formula; system; functional; interatomic separation r(As-O) for the 3 O atoms closest to As [Å]; stretching force constant between arsenic and each of its 3 nearest oxygen atoms [eV/Å²]; interatomic distance r between As and its 4th–6th closest O atoms [Å]; As–O stretching force constant for the 4th to 6th nearest O atoms [eV/Å²]
alpha-Ga₂O₃; Ga-site As, charge +2; r²SCAN; 1.81; 10.1; 1.91; 3.5